| compound | space group | system | theory | remark | result |
|---|---|---|---|---|---|
| WS2 | P6_3/mmc | +4.5% biaxial strain in the (0001) plane, other dimensions held | SevenNet-0+D3(BJ) (machine-learned potential) | - | energy relative to the unstrained cell 57.27 meV/atom; mean in-plane stress, positive in tension 10.75 GPa |
| chalcopyrite CuInTe2 | - | +1.5% biaxial strain in the (110) plane | PBE+D4 | - | energy relative to the unstrained cell 3.584 meV/atom; mean in-plane stress, positive in tension 1.218 GPa |
| MgZnCl4 | C2/m | -1.6% biaxial strain in the (100) plane | LDA | doubtful: it includes the strain energy of another functional's geometry | energy relative to the unstrained cell -4.472 meV/atom |
| WMoO6 | P4mm | +1% biaxial strain in the (001) plane | PBEsol | - | energy relative to the unstrained cell 3.473 meV/atom; mean in-plane stress, positive in tension 4.168 GPa |
| MnP-type FeAs | Pnma | +3% biaxial strain in the (001) plane | PET-OMat-S (machine-learned potential) | - | energy relative to the unstrained cell 16.96 meV/atom; mean in-plane stress, positive in tension 6.182 GPa |
| SnGeTe2 | R-3m | +6.75% shear strain between [1-100] and [0001] | PBEsol | - | energy relative to the unstrained cell 24.69 meV/atom; shear stress 4.209 GPa |
| Pt4GeSi3 | Pmc21 | +2% uniaxial strain along [010] | PBE | - | energy relative to the unstrained cell 3.038 meV/atom; uniaxial stress, positive in tension 3.159 GPa |
| BaTiO3 | Amm2 | +1% biaxial strain in the (001) plane | PBEsol | - | energy relative to the unstrained cell 2.477 meV/atom; mean in-plane stress, positive in tension 3.373 GPa |
| In2AlAsSb2 | P3m1 | +1% biaxial strain in the (0001) plane | PBEsol | - | energy relative to the unstrained cell 1.929 meV/atom; mean in-plane stress, positive in tension 0.995 GPa |
| RbMoRuAs2 | I-4m2 | +0.8% uniaxial strain along [110] | PET-OMAD-S (machine-learned potential) | - | energy relative to the unstrained cell 0.374 meV/atom; uniaxial stress, positive in tension 0.670 GPa |
| Ni2AsBr | P-4m2 | +3.6% uniaxial strain along [100], other dimensions held | r2SCAN | - | energy relative to the unstrained cell 7.836 meV/atom; uniaxial stress, positive in tension 3.662 GPa |
| BaPbTi2O6 | P4/mmm | +1% biaxial strain in the (110) plane | PBEsol | - | energy relative to the unstrained cell 2.609 meV/atom; mean in-plane stress, positive in tension 3.586 GPa |